First-principles data

CdI2-type vanadium diiodide (space group P3̄m1)
functional: r²SCAN + SOC
orbital moments (spins along [0.50 1 −0.71], V): 0.019 μB
orbital moments (spins along [0.50 1 −0.71], I): 0.007 μB
orbital moments (spins along a, I): 0.006 μB